Crystal, System, Theory, Remark, Result
gaseous TiEtCl, name: chloro(ethyl)titanium, B2GP-PLYP-D3(BJ)//ωB97X-D3(BJ), not checked against measurements; a ground state's spin is unsure, adiabatic electron affinity (AEA) for forming the rearranged anion 0.60 eV; E(neutral) − E(anion) at the rearranged anion geometry 0.81 eV
gaseous AlMe2(NiPr2), name: (diisopropylamido)dimethylaluminium, r2SCAN-D4//ωB97X-D3(BJ), not checked against measurements; the ion is at best metastable, AEA -0.05 eV; vertical detachment energy of the anion 0.59 eV
gaseous SnH(OMe2), name: (dimethyl ether)hydridotin, ωB97M-V//ωB97X-D3(BJ), not checked against measurements, AEA to a weakly bound anionic complex of fragments 0.81 eV
gaseous BCl2(OSiH3), name: dichloro(siloxy)borane, PBE0-D3(BJ)//ωB97X-D3(BJ), not checked against measurements; the ion is at best metastable, AEA 0.12 eV; vertical detachment energy of the anion 1.78 eV
gaseous AlMe2(OH), name: hydroxodimethylaluminium, ωB97M-V//ωB97X-D3(BJ), not checked against measurements; the ion is at best metastable, AEA -0.23 eV; vertical detachment energy of the anion 0.48 eV
gaseous MoO(Me-amd), "name: (N,N'-dimethylacetamidinato)oxomolybdenum", r2SCAN-D4//ωB97X-D3(BJ), not checked against measurements; a ground state's spin is unsure, AEA 0.25 eV; vertical detachment energy of the anion 0.28 eV
gaseous AlMe2(thf), name: dimethyl(tetrahydrofuran)aluminium, ωB97M-V//ωB97X-D3(BJ), not checked against measurements, AEA to a weakly bound anionic complex of fragments 0.41 eV
gaseous AlMeCl2, name: dichloro(methyl)aluminium, r2SCAN-D4//ωB97X-D3(BJ), not checked against measurements, AEA 0.93 eV; vertical detachment energy of the anion 2.00 eV
gaseous MgMe(NH2), name: amido(methyl)magnesium, PBE0-D3(BJ)//ωB97X-D3(BJ), not checked against measurements; the ion is at best metastable, AEA 0.21 eV; vertical detachment energy of the anion 0.65 eV
gaseous Ru(C6H6)(cod), "name: (benzene)(1,5-cyclooctadiene)ruthenium", r2SCAN-D4//ωB97X-D3(BJ), not checked against measurements; the ion is at best metastable, AEA -0.21 eV; vertical detachment energy of the anion 0.37 eV
gaseous CH2CH2OH, -, ωB97M-V//ωB97X-D3(BJ), not checked against measurements, AEA 0.64 eV
gaseous C6F14, name: perfluorohexane, r2SCAN-D4//ωB97X-D3(BJ), not checked against measurements, EA_ad (anion greatly elongated) 0.36 eV; anion VDE (highly stretched anion) 3.08 eV
gaseous CH3NCH2CH2CH3, -, ωB97M-V//ωB97X-D3(BJ), not checked against measurements, AEA 0.61 eV
gaseous Al(SH), name: (sulfanyl)aluminium, ωB97M-V//ωB97X-D3(BJ), not checked against measurements; more diffuse functions might bind the anion more, AEA 0.16 eV; vertical detachment energy of the anion 0.20 eV
gaseous MoCl(NMe2), name: chloro(dimethylamido)molybdenum, ωB97M-V//ωB97X-D3(BJ), not checked against measurements; a ground state's spin is unsure, AEA 1.07 eV; vertical detachment energy of the anion 1.42 eV
gaseous BH(iPr), name: hydrido(isopropyl)boron, ωB97M-V//ωB97X-D3(BJ), not checked against measurements; a ground state's spin is unsure, AEA 0.22 eV